Computed values

* beryllium orthovanadate (Be3V2O8) (C2, #5), (11-1) slab: r2SCAN meta-GGA surface energy 0.38 J/m²
* (11-20)-oriented ZnSi2Te surface (R3m, #160): r2SCAN+rVV10 surface energy 0.90 J/m²
* (12-32)-oriented Cs2PbGe surface (R3, #146): r2SCAN meta-GGA (remark: perhaps lowered by a distortion) surface energy 0.24 J/m²
* (001)-oriented TlAg4In3S8 surface (P-4m2, #115): r2SCAN+rVV10 surface energy 0.40 J/m²
* (001)-oriented Cs3GaOS2 surface (P21/c, #14): r2SCAN meta-GGA surface energy 0.27 J/m²
* (103)-oriented Hf3BN2 surface (Immm, #71): r2SCAN meta-GGA surface energy 1.66 J/m²
* (010)-oriented K2TiMoN4 surface (Pca21, #29): r2SCAN meta-GGA surface energy 1.21 J/m²
* (110)-oriented chalcopyrite zinc germanium diarsenide surface: r2SCAN+rVV10 surface energy 0.85 J/m²
* MgTi(BO3)2 (R-3), (01-12) surface: r2SCAN+U surface energy 0.83 J/m²
* MgCdZn2P4 (P21), (001) surface: r2SCAN meta-GGA surface energy 0.61 J/m²
* (10-12)-oriented Mo2Tc surface (P-3m1, #164): r2SCAN+rVV10 surface energy 3.22 J/m²
* (10-17)-oriented K4BeSb2 surface (R-3m, #166): r2SCAN+rVV10 surface energy 0.30 J/m²
* (100)-oriented MgZrSb2O8 surface (Immm, #71): r2SCAN meta-GGA surface energy 0.80 J/m²
* Bi6CdTe4 (P-3m1), (0001) surface: r2SCAN+rVV10 surface energy 0.21 J/m²
* (10-13)-oriented Ta2Ni3Si Laves phase surface: r2SCAN meta-GGA surface energy 2.79 J/m²
* (110)-oriented Zn2AuGaSe4 surface (I-42m, #121): r2SCAN meta-GGA surface energy 0.30 J/m²
* (10-11)-oriented Zr3GeN2 surface (P63/mmc, #194): r2SCAN meta-GGA surface energy 1.73 J/m²
* (11-20)-oriented MgZn2-type ZrRu2 surface: r2SCAN meta-GGA surface energy 2.44 J/m²
* scheelite-type barium molybdate(VI), (001) slab: r2SCAN meta-GGA surface energy 0.43 J/m²
* (010)-oriented BaSr2Ge3O9 surface (P-1, #2): r2SCAN meta-GGA surface energy 0.41 J/m²
* (010)-oriented LaNdRhIrO6 surface (P21, #4): r2SCAN meta-GGA (remark: may be polar) surface energy 1.61 J/m²
* (111)-oriented Na8CaPd surface (Cmcm, #63): r2SCAN meta-GGA surface energy 0.32 J/m²
* CdZnI4 (I41cd), (211) surface: r2SCAN+rVV10 (remark: perhaps lowered by a distortion) surface energy 0.27 J/m²
* (21-31)-oriented V3W surface (R-3m, #166): DFT (PBEsol) surface energy 3.18 J/m²
* hafnium tungstate (HfW2O8) (P-3m1, #164), (0001) slab: r2SCAN meta-GGA surface energy 0.17 J/m²
* (101)-oriented FeCo2Ni surface (P4/mmm, #123): r2SCAN meta-GGA surface energy 2.66 J/m²
* Nb6PtAl (Pm-3), (110) surface: r2SCAN meta-GGA surface energy 2.55 J/m²
* HgGaAlGeAs4 (P222), (021) surface: r2SCAN meta-GGA surface energy 0.65 J/m²
* germanium(II) bromide (GeBr2) (R-3m, #166), (10-14) slab: r2SCAN+D4 surface energy 0.07 J/m²
* (001)-oriented TlNbI3Br2Cl surface (P1, #1): r2SCAN+rVV10 (remark: may be polar) surface energy 0.17 J/m²
* (0001)-oriented VCr2MnAl surface (R3m, #160): r2SCAN meta-GGA (remark: may be polar) surface energy 2.44 J/m²
* CsBaLaTe7 (Cmcm), (010) surface: r2SCAN+rVV10 surface energy 0.17 J/m²